Simulation summary

According to r²SCAN, FeIr3 in P4/mmm has a 450 nm reflectance of 69 %, a 550 nm reflectance of 70 %, a 633 nm reflectance of 72 % and a 650 nm reflectance of 72 %.

At the r²SCAN+rVV10 level, Y6InTe5 in C2/m shows a reflection dip wavelength λ_dip of 400 nm and a reflectivity at the bottom of the spectral dip of 22 %.

At the r²SCAN+rVV10 level, C26H32Cl4N4O2Pt in P-1 shows a 2p orbital population per C atom (occupied states) of 2.8, an occupied C 2p band center relative to the valence band maximum of -4.62 eV, a 2p orbital population per O atom (occupied states) of 3.8, an occupied O 2p band center relative to the valence band maximum of -6.22 eV, a 3p orbital population per Cl atom (occupied states) of 5.4 and an occupied Cl 3p band center relative to the valence band maximum of -2.12 eV.

According to r²SCAN, NbPd9In2 in P4/mmm has a density of states at the Fermi energy of 0.25 per eV per atom.

According to r²SCAN, Pd12SiBi3 in P4/mmm has a ⟨q_Bader⟩(Pd) of -0.21 e, a ⟨q_Bader⟩(Si) of 0.62 e and a ⟨q_Bader⟩(Bi) of 0.64 e.

At the r²SCAN level, CaNiGa in Pnma shows a Vzz(Ca) of 1.37 ×10²¹ V/m², a ηQ(Ca) of 0.13, an unsigned quadrupole coupling constant (QCC) of Ca of 1.35 MHz, a highest NQR transition frequency for Ca of 0.289 MHz, a Vzz(Ni) of 1.88 ×10²¹ V/m² and a ηQ(Ni) of 0.04.

According to r²SCAN, Pd5TlTe in P4/mmm has a Vzz(Tl) of -1.90 ×10²¹ V/m², a ηQ(Tl) of 0.00, a Vzz(Te) of 5.10 ×10²¹ V/m² and a ηQ(Te) of 0.00.

According to r²SCAN, LaTaSn in P4/nmm has a log-log slope of magnetic moment versus volume of 0.41 and an inverse volume compressibility of 79.6 GPa.

At the r²SCAN level, CaRh2GaP in I4mm shows a formation energy of -1.02 eV per atom.

According to r²SCAN, Ti5Ta in Cm has a shortest Ti–Ti distance of 2.70 Å and a nearest-neighbour Ti–Ta distance of 2.73 Å.

According to r²SCAN, CaVGe3 in P6_3/mmc has a formation energy of -0.40 eV per atom.

At the r²SCAN+rVV10 level, K2MnSe2S in P-1 shows a hole mass along an axis tilted 3° from [01−1] of 3.0 m₀ and a hole effective mass at 6° from the a axis of 23 m₀.

According to r²SCAN, ordered In0.25Ga0.75N in P3m1 has a 5s orbital population per In atom (occupied states) of 0.7, an occupied In 5s band center relative to the valence band maximum of -6.32 eV, a 5p orbital population per In atom (occupied states) of 1.0, an occupied In 5p band center relative to the valence band maximum of -3.44 eV, a 4s orbital population per Ga atom (occupied states) of 0.8 and an occupied Ga 4s band center relative to the valence band maximum of -7.42 eV.

According to HSE, Tl2MgCr3F12 in R-3m has a computed E_gap of 0.00 eV.

At the r²SCAN level, LaCu2GeSi in I4mm shows a Fermi-level DOS projected onto La 5d orbitals (per eV per La atom) of 0.39, a Fermi-level DOS projected onto La 4f orbitals (per eV per La atom) of 0.083, a Fermi-level DOS projected onto Cu 3d orbitals (per eV per Cu atom) of 0.10, a Fermi-level DOS projected onto Ge 4s orbitals (per eV per Ge atom) of 0.023, a Fermi-level DOS projected onto Ge 4p orbitals (per eV per Ge atom) of 0.30 and a Fermi-level DOS projected onto Si 3p orbitals (per eV per Si atom) of 0.28.

According to r²SCAN+U, NiIrO4 in Cmmm has an average Bader volume per Ni atom of 8.2 Å³, an average Bader volume per Ir atom of 10.9 Å³ and an average Bader volume per O atom of 10.8 Å³.